Simulation summary

LiCu₄Zn₄ (I4/mmm) by r²SCAN => volume 12.5 Å³/atom